First-principles data

| Crystal | Space group | Case | Functional | Remark | Result |
|---|---|---|---|---|---|
| Ti2MoGe2 | P4/mbm, tetragonal | - | AM05 | - | average DOS within approximately ±0.2 eV of the Fermi level 0.402 states/eV per atom |
| MnB | Cmcm | +0.8% biaxial strain in the (010) plane | DFT (LDA) | - | average DOS within approximately ±0.2 eV of the Fermi level 0.473 states/eV per atom; average electron speed at the Fermi level 3.011 10⁵ m/s; spin polarization near the Fermi level 5.75 % |
| Nb3GaN | Cmcm, orthorhombic | +1.6% (001) biaxial strain | r2SCAN+SOC | - | average DOS within approximately ±0.2 eV of the Fermi level 0.468 states/eV per atom |
| MoPd2 | Cmcm, orthorhombic | - | DFT (LDA) | - | average DOS within approximately ±0.2 eV of the Fermi level 0.576 states/eV per atom |
| FeAl4 | I4/m | - | HSE12s | - | average DOS within approximately ±0.2 eV of the Fermi level 0.329 states/eV per atom |
| Y4Ag3Zn | P4/mmm, tetragonal | +1% (001) biaxial strain | DFT (r2SCAN) | - | average DOS within approximately ±0.2 eV of the Fermi level 0.625 states/eV per atom; energy difference ΔE with respect to the unstrained lattice 1.351 meV per atom; average in-plane normal stress (+ tensile, − compressive) 0.975 GPa |
| Nb2W7 | P-3m1, trigonal | - | DFT (r2SCAN) | doubtful | average DOS within approximately ±0.2 eV of the Fermi level 0.350 states/eV per atom |
| SnSi4C | Imm2 | - | DFT-PBEsol | - | average DOS within approximately ±0.2 eV of the Fermi level 0.243 states/eV per atom |